Simulation summary

A (0 1 1) slab of Zn2NI (space group Pnma, #62) was studied in r2SCAN+rVV10, where its surface formation energy equals 0.64 J m⁻².
Within r2SCAN, the (10-10) surface of Nb3Os2CuSn3 (space group P-62m) is found to have a surface formation energy of 1.26 J m⁻².
A (1 0 1) slab of SmPtGe (space group Pnma, #62) was studied in r2SCAN, where its surface formation energy equals 1.07 J m⁻².
A (1 1 0) slab of LaAgC (space group C2/m, #12) was studied in r2SCAN+rVV10, where its surface formation energy equals 0.55 J m⁻².
Within PBE, a (11-21) slab of CaB2 (space group P6/mmm, #191) is found to have a surface formation energy of 0.84 J m⁻².
Within r2SCAN, a (0001) slab of Tl2Pb5Bi2Te10 (space group R-3m, #166) is found to have a surface formation energy of 0.05 J m⁻².
Within r2SCAN, a (1 0 1) slab of PtRhO2N (space group P2_1/c, #14) is found to have a surface formation energy of 1.72 J m⁻².
Within r2SCAN, a (2 1 1) slab of ZrAu2Zn (space group Fm-3m, #225) is found to have a surface formation energy of 1.44 J m⁻².
The (001) surface of ScZr3 (space group I4/mmm) was studied in PBE, where its surface formation energy equals 1.36 J m⁻².
Within optB86b-vdW, a (1 1 -2) slab of BiICl2 (space group C2/m, #12) is found to have a surface formation energy of 0.22 J m⁻².
Within r2SCAN+rVV10, a (11-20) slab of Cd2Br3 (space group P-3m1, #164) is found to have a surface formation energy of 0.04 J m⁻².
Within r2SCAN+rVV10, a (1 0 0) slab of rock-salt YN is found to have a surface formation energy of 1.33 J m⁻².